LAK on r²SCAN geometries run on In2O3 in the amorphous phase, In atom (with a share of the trapped electrons; neighbours O at 2.18, 2.19, 2.20 and 2.23 Å; nearest metal In at 2.86 Å; 1.82 Å from the defect) at an O vacancy (charge 0; the missing O was bonded to 3 In; nearest metals In at 1.8 Å, In at 1.8 Å, In at 2.5 Å, In at 3.4 Å and In at 3.7 Å) (remark: such values missed their lab check, which had only other elements; a learned potential made the glass) finished: ¹¹⁵In nuclear quadrupole coupling constant (C_Q) = 143 MHz, asymmetry parameter of the nuclear quadrupole interaction = 0.85
DFT (r2SCAN) run on non-crystalline InGaZnO4 formed by cooling at 270 kelvin per picosecond, In atom (bonded to 6 O; 3.53 Å from the defect) at an O vacancy (charge 0; the missing O was bonded to 1 In, 1 Ga and 2 Zn; nearest metals Zn at 1.7 Å, Zn at 1.7 Å, Ga at 1.7 Å, In at 2.4 Å and In at 3.4 Å) (remark: such values missed their lab check, which had only other elements; a learned potential made the glass; includes a lasting rearrangement of the glass; the sign means little, as η is near 1) finished: ¹¹⁵In nuclear quadrupole coupling constant (C_Q) = -174 MHz, asymmetry parameter of the nuclear quadrupole interaction = 0.94
DFT (r2SCAN) run on amorphous In-Ga-Zn oxide (In:Ga:Zn = 5:1:3), In atom (bonded to 5 O; 3.78 Å from the defect) at interstitial H (charge -1; as H on metal; nearest metals In at 1.9 Å, In at 2.1 Å, Ga at 2.2 Å, Zn at 3.0 Å and Zn at 3.1 Å) (remark: such values missed their lab check, which had only other elements; a learned potential made the glass; usually not the lowest form at this charge) finished: ¹¹⁵In nuclear quadrupole coupling constant (C_Q) = 230 MHz, asymmetry parameter of the nuclear quadrupole interaction = 0.55
DFT (r2SCAN) run on amorphous In-Ga-Zn oxide (In:Ga:Zn = 5:1:6), In atom (bonded to 5 O; 3.91 Å from the defect) at an O vacancy holding one H (charge +1; as H on metal; the missing O was bonded to 2 In and 2 Zn; nearest metals Zn at 2.2 Å, In at 2.2 Å, Zn at 2.6 Å, Zn at 2.6 Å and In at 2.7 Å) (remark: such values missed their lab check, which had only other elements; a learned potential made the glass) finished: ¹¹⁵In nuclear quadrupole coupling constant (C_Q) = 196 MHz, asymmetry parameter of the nuclear quadrupole interaction = 0.84
HSE06 on r²SCAN geometries run on non-crystalline In–Ga–Zn oxide with [In]:[Ga]:[Zn] = 3:1:2, In atom (bonded to 5 O; 3.95 Å from the defect) at interstitial H (charge -1; as a hydroxyl; nearest metals Ga at 2.5 Å, In at 2.8 Å, Zn at 2.8 Å, Zn at 3.2 Å and Ga at 3.3 Å) (remark: such values missed their lab check, which had only other elements; a learned potential made the glass; it may ionize in a larger cell; metals trap two of the electrons, and in HSE06 such forms are almost never as stable as charge +1) finished: ¹¹⁵In nuclear quadrupole coupling constant (C_Q) = 176 MHz
LAK on r²SCAN geometries run on amorphous In-Ga-Zn oxide (In:Ga:Zn = 2:2:1), In atom (bonded to 5 O; to 4 O without the defect; 2.86 Å from the defect) at interstitial H (charge -1; as a hydroxyl; nearest metals Ga at 2.3 Å, Ga at 2.8 Å, In at 2.9 Å, Zn at 2.9 Å and In at 3.3 Å) (remark: such values missed their lab check, which had only other elements; a learned potential made the glass; metals trap two of the electrons, and in HSE06 such forms are almost never as stable as charge +1; includes a lasting rearrangement of the glass) finished: ¹¹⁵In nuclear quadrupole coupling constant (C_Q) = -212 MHz
LAK on r²SCAN geometries run on amorphous In-Ga-Zn oxide (In:Ga:Zn = 2:3:1), In atom (bonded to 5 O; 3.86 Å from the defect) at an O vacancy holding one H (charge +1; as H on metal; the missing O was bonded to 1 In and 2 Ga; nearest metals Ga at 2.0 Å, In at 2.0 Å, Ga at 2.4 Å, Ga at 3.5 Å and Zn at 3.5 Å) (remark: such values missed their lab check, which had only other elements; a learned potential made the glass) finished: ¹¹⁵In nuclear quadrupole coupling constant (C_Q) = 203 MHz
LAK on r²SCAN geometries run on amorphous In-Ga-Zn oxide (In:Ga:Zn = 2:1:1), In atom (bonded to 6 O; 2.82 Å from the defect) at interstitial H (charge +1; as a hydroxyl; nearest metals Zn at 2.5 Å, Ga at 2.5 Å, In at 2.6 Å, Ga at 2.7 Å and In at 2.8 Å) (remark: such values missed their lab check, which had only other elements; a learned potential made the glass; the sign means little, as η is near 1) finished: ¹¹⁵In nuclear quadrupole coupling constant (C_Q) = -99 MHz
LAK on r²SCAN geometries run on non-crystalline In–Ga–Zn oxide with [In]:[Ga]:[Zn] = 2:1:2, In atom (bonded to 5 O at 2.03 to 2.28 Å), defect-free, quenched sample 4 (remark: such values missed their lab check, which had only other elements; a learned potential made the glass) finished: ¹¹⁵In nuclear quadrupole coupling constant (C_Q) = -367 MHz
DFT (r2SCAN) run on amorphous oxide of In and Ga in the atomic ratio 3:1, In atom (bonded to 5 O; to 6 O without the defect; 2.69 Å from the defect) at an O vacancy holding two H (charge +2; as one H on metal and a hydroxyl; the missing O was bonded to 2 In and 2 Ga; nearest metals Ga at 2.0 Å, In at 2.2 Å, Ga at 2.2 Å, In at 2.7 Å and Ga at 3.4 Å) (remark: such values missed their lab check, which had only other elements; a learned potential made the glass; the sign means little, as η is near 1) finished: ¹¹⁵In nuclear quadrupole coupling constant (C_Q) = 259 MHz, asymmetry parameter of the nuclear quadrupole interaction = 0.91
HSE06 on r²SCAN geometries run on amorphous oxide of In and Zn in the atomic ratio 5:1, In atom (bonded to 5 O; 3.14 Å from the defect) at an O vacancy holding one H (charge +1; as H on metal; the missing O was bonded to 3 In; nearest metals In at 2.1 Å, In at 2.3 Å, In at 2.5 Å, In at 3.1 Å and In at 3.2 Å) (remark: such values missed their lab check, which had only other elements; a learned potential made the glass) finished: ¹¹⁵In nuclear quadrupole coupling constant (C_Q) = 235 MHz
HSE06 on r²SCAN geometries run on amorphous In-Ga oxide (In:Ga = 1:1), In atom (bonded to 6 O; 3.06 Å from the defect) at interstitial H (charge -1; as H on metal; nearest metals Ga at 1.5 Å, In at 1.9 Å, In at 3.1 Å, Ga at 3.2 Å and Ga at 3.2 Å) (remark: such values missed their lab check, which had only other elements; a learned potential made the glass; usually not the lowest form at this charge) finished: ¹¹⁵In nuclear quadrupole coupling constant (C_Q) = 306 MHz